Relaxed structures from a DFT study of Co(CO)4 adsorbed on Co/Si-terminated CoSi(100) precovered with 13.7 Si per nm²

They can include metastable forms and reference structures, such as a clean host or a free molecule. Learned potentials proposed many of the starting structures, and made any amorphous part.

A slab (C4Co49O4Si64), relaxed in rev-vdW-DF2 with the first 48 atoms held:
121
Lattice="12.4992 0 0 -3.1248 9.3744 0 0 0 30" pbc="T T F"
Co 0 2.219 6
Co 6.25 2.219 6
Co 3.125 5.344 6
Co 9.374 5.344 6
Co 0 8.469 6
Co 6.25 8.469 6
Si 0.983 0 6.055
Si 7.232 0 6.055
Si 4.107 3.125 6.055
Si 10.357 3.125 6.055
Si 0.983 6.25 6.055
Si 7.232 6.25 6.055
Si 4.687 0.58 6.874
Si 10.937 0.58 6.874
Co 2.468 1.562 6.929
Co 8.718 1.562 6.929
Si 1.562 3.704 6.874
Si 7.812 3.704 6.874
Co -0.657 4.687 6.929
Co 5.593 4.687 6.929
Si -1.562 6.829 6.874
Si 4.687 6.829 6.874
Co 2.468 7.812 6.929
Co 8.718 7.812 6.929
Co 4.687 2.468 8.21
Co 10.937 2.468 8.21
Co 1.562 5.593 8.21
Co 7.812 5.593 8.21
Co -1.562 8.718 8.21
Co 4.687 8.718 8.21
Si 0.58 1.562 8.264
Si 6.829 1.562 8.264
Si 3.704 4.687 8.264
Si 9.954 4.687 8.264
Si 0.58 7.812 8.264
Si 6.829 7.812 8.264
Co 5.344 0 9.139
Co 11.594 0 9.139
Si 3.125 0.983 9.084
Si 9.374 0.983 9.084
Co 2.219 3.125 9.139
Co 8.469 3.125 9.139
Si 0 4.107 9.084
Si 6.25 4.107 9.084
Co -0.906 6.25 9.139
Co 5.344 6.25 9.139
Si 3.125 7.232 9.084
Si 9.374 7.232 9.084
Co 0.017 2.22 10.407
Co 6.249 2.22 10.431
Co 3.124 5.342 10.441
Co 9.368 5.327 10.431
Co 0.01 8.462 10.435
Co 6.239 8.454 10.417
Si 0.992 0.011 10.491
Si 7.231 0.019 10.494
Si 4.117 3.123 10.497
Si 10.363 3.131 10.469
Si 0.986 6.245 10.489
Si 7.228 6.231 10.48
Si 10.932 0.587 11.245
Si 4.707 0.588 11.299
Si 1.565 3.69 11.301
Si 7.797 3.681 11.315
Co -0.63 4.688 11.334
Si -1.568 6.841 11.272
Si 4.684 6.846 11.292
Co 2.488 7.826 11.347
Co 8.741 7.791 11.292
Co 2.467 1.576 11.352
Co 8.693 1.572 11.353
Co 5.597 4.684 11.371
Co 10.965 2.467 12.56
Co 4.749 2.445 12.701
Si 10.002 4.628 12.707
Si 3.739 4.682 12.712
Co 1.53 5.491 12.673
Co 7.806 5.51 12.666
Si 0.614 7.738 12.74
Si 6.846 7.773 12.685
Co -1.527 8.74 12.688
Co 4.719 8.748 12.68
Si 0.586 1.603 12.777
Si 6.875 1.572 12.885
Si 3.175 0.888 13.426
Si 9.481 0.93 13.439
Co -0.958 6.252 13.445
Si 9.351 7.164 13.437
Co 8.458 9.278 13.382
Si 3.091 7.173 13.498
Si -0.059 4.063 13.625
Co 5.276 6.342 13.563
Co 2.222 9.266 13.587
Co 2.291 3.098 13.719
Co 8.502 3.123 13.684
Si 6.232 4.083 13.664
Si 2.504 5.18 14.898
Si 8.588 5.281 14.892
Si 4.207 2.747 14.953
Si 5.323 8.128 15.054
Si 0.417 0.017 15.153
Si -1.001 7.739 15.18
Si 0.943 9 15.455
Si 7.359 9.345 15.506
Si 6.565 0.196 15.559
Si 1.346 2.186 15.595
Si 9.798 2.262 15.568
Si -1.672 5.578 15.629
Si 6.422 5.985 15.584
Si 7.498 2.407 15.701
Si -0.673 3.466 15.903
C 3.688 1.345 16.187
Si 5.739 3.9 16.256
O 2.501 1.744 16.811
Co 5.008 0.202 17.457
C 2.915 8.203 17.875
O 3.542 7.296 18.217
C 0.451 9.066 18.417
C 5.687 1.517 18.487
O -0.437 8.684 19.035
O 6.102 2.236 19.284

A slab (C4Co49O4Si64), relaxed in rev-vdW-DF2 with the first 48 atoms held:
121
Lattice="12.4992 0 0 -3.1248 9.3744 0 0 0 30" pbc="T T F"
Co 0 2.219 6
Co 6.25 2.219 6
Co 3.125 5.344 6
Co 9.374 5.344 6
Co 0 8.469 6
Co 6.25 8.469 6
Si 0.983 0 6.055
Si 7.232 0 6.055
Si 4.107 3.125 6.055
Si 10.357 3.125 6.055
Si 0.983 6.25 6.055
Si 7.232 6.25 6.055
Si 4.687 0.58 6.874
Si 10.937 0.58 6.874
Co 2.468 1.562 6.929
Co 8.718 1.562 6.929
Si 1.562 3.704 6.874
Si 7.812 3.704 6.874
Co -0.657 4.687 6.929
Co 5.593 4.687 6.929
Si -1.562 6.829 6.874
Si 4.687 6.829 6.874
Co 2.468 7.812 6.929
Co 8.718 7.812 6.929
Co 4.687 2.468 8.21
Co 10.937 2.468 8.21
Co 1.562 5.593 8.21
Co 7.812 5.593 8.21
Co -1.562 8.718 8.21
Co 4.687 8.718 8.21
Si 0.58 1.562 8.264
Si 6.829 1.562 8.264
Si 3.704 4.687 8.264
Si 9.954 4.687 8.264
Si 0.58 7.812 8.264
Si 6.829 7.812 8.264
Co 5.344 0 9.139
Co 11.594 0 9.139
Si 3.125 0.983 9.084
Si 9.374 0.983 9.084
Co 2.219 3.125 9.139
Co 8.469 3.125 9.139
Si 0 4.107 9.084
Si 6.25 4.107 9.084
Co -0.906 6.25 9.139
Co 5.344 6.25 9.139
Si 3.125 7.232 9.084
Si 9.374 7.232 9.084
Co 0.006 2.221 10.416
Co 6.27 2.218 10.405
Co 3.126 5.332 10.432
Co 9.372 5.335 10.441
Co -0.004 8.454 10.421
Co 6.248 8.462 10.437
Si 0.986 0.011 10.493
Si 7.238 0.007 10.502
Si 4.123 3.127 10.462
Si 10.364 3.134 10.492
Si 0.981 6.242 10.482
Si 7.232 6.246 10.483
Si 4.693 0.581 11.248
Si 10.953 0.58 11.287
Co 2.45 1.58 11.342
Si 1.559 3.688 11.289
Si 7.802 3.69 11.298
Si 4.682 6.84 11.293
Si -1.575 6.854 11.301
Co 2.488 7.803 11.307
Co 8.727 7.805 11.325
Co 8.694 1.585 11.364
Co -0.656 4.715 11.373
Co 5.614 4.694 11.352
Co 4.715 2.451 12.566
Co 10.97 2.453 12.625
Co 1.532 5.493 12.641
Si 3.728 4.598 12.677
Si 9.985 4.638 12.742
Co 7.802 5.494 12.674
Si 6.849 7.74 12.749
Si 0.592 7.759 12.727
Co 4.729 8.722 12.719
Co -1.538 8.769 12.662
Si 0.595 1.585 12.822
Si 6.845 1.582 12.84
Si 3.242 0.914 13.419
Si 9.436 0.939 13.409
Co 2.217 9.291 13.419
Co 5.258 6.248 13.536
Si 9.343 7.131 13.48
Si 3.063 7.181 13.453
Co 8.482 9.242 13.522
Si 6.164 4.022 13.598
Si 0 4.071 13.573
Co -0.96 6.294 13.566
Co 2.264 3.059 13.687
Co 8.463 3.105 13.729
Si 2.746 5.233 14.827
Si 8.312 5.191 14.923
Si 0.707 0.023 15.136
Si -0.603 7.825 15.241
Si 5.311 7.839 15.15
Si 6.665 0.004 15.253
Si 7.276 9.099 15.419
Si 3.463 2.253 15.613
Si 10.567 5.687 15.595
Si 1.204 9.345 15.558
Si 9.685 1.994 15.701
Si 7.4 2.227 15.653
Si 1.165 2.313 15.691
Si -0.953 3.478 15.674
Si 6.096 5.678 15.774
Si 5.441 3.484 15.954
C 9.438 8.345 16.61
O 8.162 8.348 16.843
Co -1.741 7.224 17.484
C -0.304 6.223 17.863
O 0.636 5.619 18.142
C -1.142 8.689 18.302
C 9.51 6.369 18.461
O 2.369 0.241 18.865
O 8.688 5.811 19.036

A slab (C4Co49O4Si64), relaxed in rev-vdW-DF2 with the first 48 atoms held:
121
Lattice="12.4992 0 0 -3.1248 9.3744 0 0 0 30" pbc="T T F"
Co 0 2.219 6
Co 6.25 2.219 6
Co 3.125 5.344 6
Co 9.374 5.344 6
Co 0 8.469 6
Co 6.25 8.469 6
Si 0.983 0 6.055
Si 7.232 0 6.055
Si 4.107 3.125 6.055
Si 10.357 3.125 6.055
Si 0.983 6.25 6.055
Si 7.232 6.25 6.055
Si 4.687 0.58 6.874
Si 10.937 0.58 6.874
Co 2.468 1.562 6.929
Co 8.718 1.562 6.929
Si 1.562 3.704 6.874
Si 7.812 3.704 6.874
Co -0.657 4.687 6.929
Co 5.593 4.687 6.929
Si -1.562 6.829 6.874
Si 4.687 6.829 6.874
Co 2.468 7.812 6.929
Co 8.718 7.812 6.929
Co 4.687 2.468 8.21
Co 10.937 2.468 8.21
Co 1.562 5.593 8.21
Co 7.812 5.593 8.21
Co -1.562 8.718 8.21
Co 4.687 8.718 8.21
Si 0.58 1.562 8.264
Si 6.829 1.562 8.264
Si 3.704 4.687 8.264
Si 9.954 4.687 8.264
Si 0.58 7.812 8.264
Si 6.829 7.812 8.264
Co 5.344 0 9.139
Co 11.594 0 9.139
Si 3.125 0.983 9.084
Si 9.374 0.983 9.084
Co 2.219 3.125 9.139
Co 8.469 3.125 9.139
Si 0 4.107 9.084
Si 6.25 4.107 9.084
Co -0.906 6.25 9.139
Co 5.344 6.25 9.139
Si 3.125 7.232 9.084
Si 9.374 7.232 9.084
Co 0.013 2.221 10.407
Co 6.261 2.214 10.412
Co 3.118 5.333 10.431
Co 9.384 5.336 10.422
Co -0.006 8.461 10.429
Co 6.241 8.461 10.432
Si 0.983 0.014 10.509
Si 7.236 0.01 10.512
Si 4.117 3.119 10.477
Si 10.363 3.134 10.486
Si 0.977 6.241 10.486
Si 7.236 6.246 10.47
Si 4.692 0.587 11.268
Si 10.94 0.589 11.268
Si 1.556 3.687 11.3
Si 7.807 3.684 11.298
Co -0.649 4.702 11.35
Co 5.611 4.697 11.323
Si 4.68 6.846 11.3
Si -1.573 6.853 11.295
Co 2.49 7.801 11.306
Co 8.731 7.801 11.309
Co 2.453 1.575 11.365
Co 8.693 1.577 11.384
Co 4.723 2.464 12.62
Co 10.969 2.463 12.596
Co 7.837 5.512 12.622
Si 3.741 4.618 12.661
Co 1.529 5.502 12.653
Si 0.605 7.76 12.73
Si 6.835 7.766 12.737
Co -1.538 8.765 12.719
Co 4.715 8.757 12.739
Si 9.997 4.641 12.762
Si 0.606 1.608 12.869
Si 6.845 1.59 12.862
Co 2.218 9.273 13.435
Co 8.473 9.268 13.428
Si 3.234 0.909 13.459
Si 9.49 0.925 13.472
Si 6.208 4.072 13.53
Co -0.961 6.295 13.501
Co 5.272 6.263 13.528
Si 9.33 7.135 13.46
Si 3.08 7.178 13.456
Si -0.017 4.07 13.589
Co 2.292 3.099 13.7
Co 8.451 3.117 13.727
Si 2.777 5.234 14.831
Si 8.365 5.228 14.924
Si -0.863 7.908 15.141
Si 0.455 0.107 15.213
Si 5.439 7.796 15.232
Si 3.593 9.341 15.218
Si 1.121 9.316 15.537
Si 7.381 9.261 15.518
Si 3.542 2.305 15.57
Si -1.849 5.742 15.625
Si 7.375 2.235 15.662
Si 9.691 2.166 15.652
Si 1.204 2.341 15.71
Si 6.066 5.509 15.656
Si -0.865 3.574 15.79
Si 5.463 3.415 16.553
O 2.775 4.684 18.517
C 3.781 4.14 18.654
O 5.661 0.399 18.804
C 5.511 1.541 18.803
C 6.859 4.243 18.843
O 7.848 4.833 18.807
Co 5.338 3.313 18.951
C 5.192 3.32 20.731
O 5.092 3.332 21.875

A slab (C4Co49O4Si64), relaxed in rev-vdW-DF2 with the first 48 atoms held:
121
Lattice="12.4992 0 0 -3.1248 9.3744 0 0 0 30" pbc="T T F"
Co 0 2.219 6
Co 6.25 2.219 6
Co 3.125 5.344 6
Co 9.374 5.344 6
Co 0 8.469 6
Co 6.25 8.469 6
Si 0.983 0 6.055
Si 7.232 0 6.055
Si 4.107 3.125 6.055
Si 10.357 3.125 6.055
Si 0.983 6.25 6.055
Si 7.232 6.25 6.055
Si 4.687 0.58 6.874
Si 10.937 0.58 6.874
Co 2.468 1.562 6.929
Co 8.718 1.562 6.929
Si 1.562 3.704 6.874
Si 7.812 3.704 6.874
Co -0.657 4.687 6.929
Co 5.593 4.687 6.929
Si -1.562 6.829 6.874
Si 4.687 6.829 6.874
Co 2.468 7.812 6.929
Co 8.718 7.812 6.929
Co 4.687 2.468 8.21
Co 10.937 2.468 8.21
Co 1.562 5.593 8.21
Co 7.812 5.593 8.21
Co -1.562 8.718 8.21
Co 4.687 8.718 8.21
Si 0.58 1.562 8.264
Si 6.829 1.562 8.264
Si 3.704 4.687 8.264
Si 9.954 4.687 8.264
Si 0.58 7.812 8.264
Si 6.829 7.812 8.264
Co 5.344 0 9.139
Co 11.594 0 9.139
Si 3.125 0.983 9.084
Si 9.374 0.983 9.084
Co 2.219 3.125 9.139
Co 8.469 3.125 9.139
Si 0 4.107 9.084
Si 6.25 4.107 9.084
Co -0.906 6.25 9.139
Co 5.344 6.25 9.139
Si 3.125 7.232 9.084
Si 9.374 7.232 9.084
Co 0.009 2.224 10.413
Co 6.278 2.21 10.402
Si 4.131 3.109 10.44
Co 3.108 5.332 10.431
Co 9.375 5.336 10.439
Co -0.011 8.457 10.434
Co 6.244 8.452 10.429
Si 0.986 0.018 10.511
Si 7.24 0.013 10.495
Si 10.362 3.138 10.485
Si 0.974 6.242 10.503
Si 7.24 6.241 10.471
Si 4.692 0.584 11.257
Si 10.937 0.587 11.268
Si 1.541 3.702 11.31
Si 7.813 3.679 11.303
Co 5.631 4.698 11.311
Si 4.669 6.836 11.296
Si -1.572 6.861 11.3
Co 2.482 7.81 11.318
Co 8.746 7.802 11.313
Co 2.445 1.587 11.363
Co 8.695 1.566 11.388
Co -0.64 4.705 11.354
Si 3.753 4.556 12.548
Co 4.738 2.459 12.561
Co 10.962 2.469 12.591
Co 1.553 5.52 12.717
Co 7.797 5.492 12.668
Si 6.845 7.733 12.69
Si 0.591 7.78 12.738
Co 4.727 8.727 12.717
Si 0.593 1.624 12.845
Si 9.993 4.639 12.751
Co -1.534 8.798 12.755
Si 6.856 1.588 12.871
Co 8.455 9.27 13.434
Si 9.491 0.921 13.478
Si 3.234 0.959 13.453
Co -0.974 6.3 13.503
Si 9.319 7.14 13.466
Si 3.034 7.271 13.483
Co 2.201 9.329 13.462
Si 6.181 4.021 13.572
Si -0.031 4.074 13.607
Co 5.2 6.268 13.595
Co 2.288 3.125 13.732
Co 8.467 3.104 13.74
Si 3.066 5.246 14.657
Si 8.408 5.232 14.929
Si 5.409 8.079 14.984
Si -0.863 7.915 15.136
Si 0.484 0.125 15.169
Si 6.599 0.011 15.347
Si 3.453 2.243 15.614
Si 9.742 2.227 15.626
Si 6.137 5.712 15.595
Si 1.091 9.305 15.569
Si 7.409 9.325 15.567
Si 7.438 2.208 15.712
Si 1.154 2.378 15.713
Si -1.846 5.791 15.653
Si -0.852 3.65 15.848
Si 5.457 3.449 16.038
C 3.176 5.473 16.662
O 2.172 5.695 17.267
Co 5.047 5.162 17.648
C 6.704 4.912 18.304
C 4.797 6.83 18.257
C 4.147 4.029 18.712
O 7.758 4.763 18.738
O 4.652 7.893 18.669
O 3.598 3.3 19.409

A slab (Co48Si64), relaxed in rev-vdW-DF2 with the first 48 atoms held:
112
Lattice="12.4992 0 0 -3.1248 9.3744 0 0 0 30" pbc="T T F"
Co 0 2.219 6
Co 6.25 2.219 6
Co 3.125 5.344 6
Co 9.374 5.344 6
Co 0 8.469 6
Co 6.25 8.469 6
Si 0.983 0 6.055
Si 7.232 0 6.055
Si 4.107 3.125 6.055
Si 10.357 3.125 6.055
Si 0.983 6.25 6.055
Si 7.232 6.25 6.055
Si 4.687 0.58 6.874
Si 10.937 0.58 6.874
Co 2.468 1.562 6.929
Co 8.718 1.562 6.929
Si 1.562 3.704 6.874
Si 7.812 3.704 6.874
Co -0.657 4.687 6.929
Co 5.593 4.687 6.929
Si -1.562 6.829 6.874
Si 4.687 6.829 6.874
Co 2.468 7.812 6.929
Co 8.718 7.812 6.929
Co 4.687 2.468 8.21
Co 10.937 2.468 8.21
Co 1.562 5.593 8.21
Co 7.812 5.593 8.21
Co -1.562 8.718 8.21
Co 4.687 8.718 8.21
Si 0.58 1.562 8.264
Si 6.829 1.562 8.264
Si 3.704 4.687 8.264
Si 9.954 4.687 8.264
Si 0.58 7.812 8.264
Si 6.829 7.812 8.264
Co 5.344 0 9.139
Co 11.594 0 9.139
Si 3.125 0.983 9.084
Si 9.374 0.983 9.084
Co 2.219 3.125 9.139
Co 8.469 3.125 9.139
Si 0 4.107 9.084
Si 6.25 4.107 9.084
Co -0.906 6.25 9.139
Co 5.344 6.25 9.139
Si 3.125 7.232 9.084
Si 9.374 7.232 9.084
Co 0.014 2.221 10.408
Co 6.265 2.216 10.409
Co 3.124 5.335 10.433
Co 9.373 5.334 10.432
Co -0.006 8.461 10.429
Co 6.244 8.459 10.43
Si 0.984 0.015 10.508
Si 7.238 0.009 10.508
Si 4.119 3.122 10.468
Si 10.362 3.132 10.486
Si 0.979 6.243 10.485
Si 7.232 6.241 10.48
Si 4.695 0.581 11.265
Si 10.941 0.587 11.269
Si 1.558 3.69 11.298
Si 7.807 3.681 11.309
Co -0.652 4.702 11.347
Co 5.615 4.691 11.33
Si 4.682 6.841 11.297
Si -1.574 6.854 11.293
Co 2.49 7.805 11.307
Co 8.731 7.798 11.312
Co 2.451 1.577 11.362
Co 8.699 1.572 11.38
Co 4.719 2.463 12.587
Co 10.972 2.463 12.598
Co 1.531 5.51 12.648
Si 3.746 4.618 12.672
Co 7.799 5.499 12.663
Si 0.609 7.767 12.733
Si 6.837 7.761 12.737
Co 4.719 8.738 12.723
Co -1.534 8.769 12.719
Si 6.846 1.586 12.85
Si 9.991 4.642 12.758
Si 0.606 1.606 12.868
Co 2.222 9.28 13.446
Co 8.475 9.262 13.427
Si 3.236 0.919 13.455
Si 9.487 0.925 13.47
Co -0.956 6.296 13.495
Co 5.28 6.253 13.537
Si 9.338 7.132 13.457
Si 3.082 7.187 13.46
Si 6.175 4.019 13.593
Si -0.012 4.075 13.575
Co 2.288 3.102 13.683
Co 8.457 3.119 13.716
Si 2.769 5.238 14.828
Si 8.392 5.218 14.936
Si -0.845 7.909 15.137
Si 0.472 0.109 15.197
Si 5.433 7.821 15.215
Si 3.563 9.358 15.259
Si 7.379 9.269 15.512
Si 3.571 2.341 15.569
Si -1.828 5.742 15.625
Si 1.121 9.345 15.556
Si 9.661 2.162 15.652
Si 1.22 2.344 15.7
Si 7.34 2.27 15.656
Si 6.101 5.553 15.675
Si -0.877 3.549 15.751
Si 5.466 3.459 16.558
